Simulation summary

crystal	space group	theory	E_mix (ref. Na2MgZrSe4 and Li2MgZrSe4, both P2/m) [meV per atom]
NaLiMgZrSe4	P2/m, monoclinic	Hartree-Fock	17.84